## monoclinic Ni3 Ta1 in P2_1/m, No. 11, relaxed using the r2SCAN functional, a the shortest axis and c the longest
DFT-PBEsol results
average carrier speed at the Fermi level: 3.07 ×10⁵ m/s

## 4H-SiC (space group P6₃mc) with 1.56% of the Si atoms replaced by B (7.6×10²⁰ cm⁻³), dopants: neutral and periodic, site: hexagonal, neighbors: 4 C, lattice: undoped r2SCAN, site symmetry: 3m, SOC: off
TASK on r2SCAN geometries results
remark: the same calculation in HSE06 missed its lab check; another form is close in energy, and other methods may prefer it
hole optical mass: 1.04 m0
unscreened free-carrier plasma energy: 0.999 eV

## one Mn atom on free-standing monolayer 1H-TaS2 with two S vacancies, one in each face and as close as they can be
r2SCAN+rVV10 on rev-vdW-DF2 geometries results
remark: this method missed its lab check; noisy, as this method makes the sheet falsely magnetic
maximum binding energy over all sites, relative to the free atom (positive = bound): 3.57 eV
energy at the penetration transition state, referenced to the free atom: -1.17 eV
most favorable site energy, adatom on the perfect sheet as reference: -0.22 eV
energy of the penetration transition state referenced to the adatom on the pristine sheet: 2.18 eV

## monoclinic Ga1 In1 O4 Zn1 in P2/m, No. 10, (V_O + N_O) complex, in the cation-ordered cell, at one O site with 2 Ga and 2 Zn nearest neighbours (average bond 2.03 Å) and another O site with 3 In and 1 Zn nearest neighbours (average bond 2.12 Å), spin moment 1 μB for charge +2 and 0 μB for charge +1, with the charge-+1 state metastable
HISS results
remark: the pair isn't bound at some charges; such values missed their lab check
full width at half maximum of the emission band at 0 K for electron capture at charge +2: 0.43 eV
0 K emission peak width (FWHM) for capture of a VBM hole by the +1 charge state: 0.46 eV

## Ge cluster model GeF3-GeH3 undergoing Ge-Ge oxidation by peroxyacetic acid in water, explicit solvation by 3 extra waters, 1 molar etchant, oxidation in more than one elementary step
ωB97M-V/SMD//B3LYP-D4 results
remark: this method missed its lab check
ΔGPC relative to isolated reactants (T = 25 °C): -376.3 kJ mol⁻¹

## amorphous In-Ga-Zn oxide (In:Ga:Zn = 2:2:1), O atom (bonded to 2 In, 1 Ga and 1 Zn at 1.86 to 2.26 Å), defect-free, quenched sample 5
LAK on r2SCAN geometries results
remark: such values missed their lab check; a learned potential made the glass
oxygen-17 quadrupolar coupling C_Q: -4.48 MHz

## polar orthorhombic (Pca21) Hf0.5Zr0.5O2 with N on 1.56% of the anion sites and F on 1.56% of the anion sites, zero external stress, random alloy modelled by one Hf16Zr16O62NF SQS
DFT (LDA) results
remark: not checked against measurements
a: 5.198 Å
cell parameter b: 5.001 Å
lattice constant c: 5.022 Å

## hydroxylated monoclinic HfO2(-111) slab carrying 2.3 bridging and 2.3 terminal OH groups per square nanometer, band of the Hf-O stretch of OH bonded to Hf (mixed with the motion of the slab's own bonds; torsion of OH bonded to Hf; one mode per cell) at the reacting site before the step O-H* + HfCl4 → O-HfCl3* + HCl, computational cell 1.3 nm² in area
r2SCAN+rVV10 results
remark: not checked against measurements; less sure, as it couples to atoms that were held
infrared intensity per cell for polarization perpendicular to the surface: 1.3 km/mol

## pristine TiN(100), reaction Mo(C6H6)2 → C12H11Mo* + H* (by C-H scission, on the surface's metal atoms), surface cell area 1.16 nm², p = 10 Pa
transition-state theory on rev-vdW-DF2//r2SCAN+rVV10 results
remark: this method missed its lab check on sticking probabilities; a structure isn't fully relaxed
log10(r_net / s⁻¹) per site at 150 °C, competing reactions neglected: -4.8
log10(r_net / s⁻¹) per site at 250 °C, competing reactions neglected: -3.8
log10(r_net / s⁻¹) per site at 350 °C, competing reactions neglected: -3.2
log10(r_net / s⁻¹) per site at 450 °C, competing reactions neglected: -2.7

## monoclinic Al7 Ga1 N8 in Cm, No. 8, Cl_N, chemically ordered alloy, 4b position with a first shell of 3 Al and 1 Ga at a mean radius of 1.90 Å
DD-RSH-CAM results
remark: a lower state may be missing
highest stable charge state: 2 e
lowest value of q among the stable charge states: 0.00 e

## bare Mo(110) versus amorphous Al2O3 with 7.2 OH per nm², initial uptake of trimethylindium with no inhibitor, precursor at 10 Pa
transition-state theory on optB88-vdW//r2SCAN+rVV10 (no better than guessing on published processes) results
remark: r2SCAN+rVV10 missed its lab check on sticking probabilities; first steps on ideal surfaces, not a film's selectivity; one patch of a glass that a learned potential made; the slab has a lower form; this approach missed its lab check on selectivity; uptake on Mo(110) may be too high
lg of the substrate-to-substrate uptake rate ratio, Mo(110) divided by Al2O3, T = 150 °C: 0.0
lg of the substrate-to-substrate uptake rate ratio, Mo(110) divided by Al2O3, T = 250 °C: 0.0
lg of the substrate-to-substrate uptake rate ratio, Mo(110) divided by Al2O3, T = 350 °C: 0.0

## amorphous SiO2 with a methylated surface, used as a model of SiOCH, having 2.8 Si-CH3 and 1.4 OH per square nanometer, reaction OH* + toluidine → C7H8N* + H2O (toluidine = p-toluidine), 1.45 nm² of surface per supercell
r2SCAN+rVV10 results
remark: one patch of a glass that a learned potential made; the slab may have a lower form
Bader atomic charge of the Si atom taking part in the reaction, at the transition state: 3.32 e
Bader atomic charge of the O atom taking part in the reaction, at the transition state: -1.29 e
Bader atomic charge of the N atom taking part in the reaction, at the transition state: -1.47 e
Bader atomic charge of the H atom taking part in the reaction, at the transition state: 0.57 e

## unmodified tungsten (110), ordered monolayer of the carboxylic acid C3H6O2 (R-COOH → RCOO* + ½ H2, R = ethyl), coverage 4.72 molecules nm⁻², 1 per surface cell
BEEF-vdW on rev-vdW-DF2 geometries results
remark: not checked against measurements
monolayer formation energy per molecule from the uncoated substrate and the vapor (negative values favorable): -1.99 eV
substrate work function before coating: 5.07 eV

## tetragonal Cu2 K1 Se2 in I4/mmm, No. 139, at the r2SCAN equilibrium geometry
LAK results
average carrier speed at the Fermi level: 3.40 ×10⁵ m/s

## free pair of neutral carbon and bromine atoms, lowest-energy electronic solution found, vs. two non-interacting atoms
scalar-relativistic Hartree-Fock results
remark: not checked against measurements
energy relative to the separated atoms at R = 0.4 Å: 879.0 eV
energy relative to the separated atoms at R = 0.45 Å: 632.5 eV
energy relative to the separated atoms at R = 0.5 Å: 466.4 eV
energy relative to the separated atoms at R = 0.6 Å: 271.2 eV
energy relative to the separated atoms at R = 0.7 Å: 168.5 eV
energy relative to the separated atoms at R = 0.8 Å: 107.2 eV

## gas-phase dissociation Si(CH2SiMe3)Cl3⁻ → Si(CH2SiMe3)Cl2 + Cl⁻
ωB97M-V//ωB97X-D3(BJ) results
remark: not checked against measurements
dissociation energy D_0: 1.56 eV